monoclinic scandium titanium nitride (ScTi5N6) (space group C2/m, monoclinic), 4 GPa
functional: PBEsol+DMFT
largest lasting moment of a d shell in the paramagnet: 0.099 μB
largest instantaneous moment of a d shell: 1.424 μB
mass enhancement of the quasiparticles: 1.171

tetragonal intermetallic PrMnTiSn2 (space group I-4m2, tetragonal)
functional: PBEsol+DMFT
largest lasting moment of a d shell in the paramagnet: 2.854 μB
largest instantaneous moment of a d shell: 3.225 μB

tetragonal intermetallic FePd3Ni4 (space group I4/mmm, tetragonal)
functional: PBEsol+DMFT
largest lasting moment of a d shell in the paramagnet: 2.773 μB
largest instantaneous moment of a d shell: 2.923 μB

triclinic CoCdMgAs2O8 (space group P1, triclinic), (001) plane strained biaxially by +1.6%
functional: PBEsol+DMFT
largest lasting moment of a d shell in the paramagnet: 2.893 μB
largest instantaneous moment of a d shell: 2.914 μB

tetragonal cesium tetrafluoromanganate(II) (space group I4/mmm, tetragonal)
functional: PBEsol+DMFT
largest lasting moment of a d shell in the paramagnet: 4.915 μB
largest instantaneous moment of a d shell: 4.923 μB

tetragonal yttrium rhodium phosphide (YRh2P2) (space group P4/nmm, tetragonal)
functional: PBEsol+DMFT
largest lasting moment of a d shell in the paramagnet: 0.092 μB
largest instantaneous moment of a d shell: 1.210 μB
mass enhancement of the quasiparticles: 1.062

hexagonal molybdenum(IV) sulfide (space group P-6m2, hexagonal), (0001) plane strained biaxially by -1.5%
functional: PBEsol+DMFT
largest lasting moment of a d shell in the paramagnet: 0.000 μB
largest instantaneous moment of a d shell: 1.716 μB

Ti4FeCo3 (space group P4/mmm)
functional: PBEsol+DMFT
largest lasting moment of a d shell in the paramagnet: 0.442 μB
largest instantaneous moment of a d shell: 1.677 μB
mass enhancement of the quasiparticles: 1.544

CV2 (space group P-3m1)
functional: PBEsol+DMFT
largest lasting moment of a d shell in the paramagnet: 0.101 μB
largest instantaneous moment of a d shell: 1.770 μB
mass enhancement of the quasiparticles: 1.210

tetragonal intermetallic V8Cd (space group I4/mmm, tetragonal)
functional: PBEsol+DMFT
largest lasting moment of a d shell in the paramagnet: 0.313 μB
largest instantaneous moment of a d shell: 1.951 μB
mass enhancement of the quasiparticles: 1.339

rhombohedral niobium(IV) sulfide (space group R-3m, rhombohedral)
functional: PBEsol+DMFT
largest lasting moment of a d shell in the paramagnet: 0.159 μB
largest instantaneous moment of a d shell: 1.675 μB
mass enhancement of the quasiparticles: 1.116

tetragonal intermetallic Co7Ir (space group P4/mmm, tetragonal)
functional: PBEsol+DMFT
largest lasting moment of a d shell in the paramagnet: 1.298 μB
largest instantaneous moment of a d shell: 1.766 μB
mass enhancement of the quasiparticles: 3.440

rhombohedral Mn6NO (space group R-3, rhombohedral)
functional: PBEsol+DMFT
remark: not the ground state
largest lasting moment of a d shell in the paramagnet: 1.398 μB
largest instantaneous moment of a d shell: 2.459 μB
mass enhancement of the quasiparticles: 3.017

Sc2CoRh3Sn2 (space group Fmmm), -1.5% uniaxial strain along [100]
functional: PBEsol+DMFT
largest lasting moment of a d shell in the paramagnet: 0.409 μB
largest instantaneous moment of a d shell: 1.449 μB
mass enhancement of the quasiparticles: 1.308

tetragonal intermetallic Ti2Ag5 (space group I4/mmm, tetragonal)
functional: PBEsol+DMFT
largest lasting moment of a d shell in the paramagnet: 0.088 μB
largest instantaneous moment of a d shell: 1.669 μB
mass enhancement of the quasiparticles: 1.098

tetragonal intermetallic TiMnCo2 (space group P4/mmm, tetragonal)
functional: PBEsol+DMFT
largest lasting moment of a d shell in the paramagnet: 3.271 μB
largest instantaneous moment of a d shell: 3.484 μB

tetragonal intermetallic Mo4CrMn3 (space group P4/mmm, tetragonal), (001) plane strained biaxially by +1%
functional: PBEsol+DMFT
largest lasting moment of a d shell in the paramagnet: 1.454 μB
largest instantaneous moment of a d shell: 2.385 μB
mass enhancement of the quasiparticles: 2.388

rhombohedral potassium palladium fluoride (KPdF6) (space group R-3m, rhombohedral), uniaxial [1-100] strain of -1.2%
functional: PBEsol+DMFT
largest lasting moment of a d shell in the paramagnet: 0.741 μB
largest instantaneous moment of a d shell: 1.390 μB

orthorhombic hafnium niobium nitride (Hf3NbN4) (space group Fmmm, orthorhombic)
functional: PBEsol+DMFT
largest lasting moment of a d shell in the paramagnet: 0.130 μB
largest instantaneous moment of a d shell: 1.607 μB
mass enhancement of the quasiparticles: 1.069

layered perovskite MoSr2O4, [110]–[001] shear strain: +2.4%
functional: PBEsol+DMFT
largest lasting moment of a d shell in the paramagnet: 0.847 μB
largest instantaneous moment of a d shell: 1.847 μB
mass enhancement of the quasiparticles: 2.013

trigonal VTi2SSe5 (space group P3m1, trigonal)
functional: PBEsol+DMFT
largest lasting moment of a d shell in the paramagnet: 0.995 μB
largest instantaneous moment of a d shell: 2.017 μB
mass enhancement of the quasiparticles: 1.861

rhombohedral magnesium titanium carbide (MgTi2C) (space group R-3m, rhombohedral), [11-20]–[0001] shear strain: +5.4%
functional: PBEsol+DMFT
largest lasting moment of a d shell in the paramagnet: 0.077 μB
largest instantaneous moment of a d shell: 1.589 μB
mass enhancement of the quasiparticles: 1.112

rhombohedral aluminum cobalt fluoride (AlCoF6) (space group R-3, rhombohedral)
functional: PBEsol+DMFT
largest lasting moment of a d shell in the paramagnet: 3.820 μB
largest instantaneous moment of a d shell: 3.841 μB

Y2Ir2Co (space group Immm)
functional: PBEsol+DMFT
largest lasting moment of a d shell in the paramagnet: 1.043 μB
largest instantaneous moment of a d shell: 1.682 μB
mass enhancement of the quasiparticles: 2.446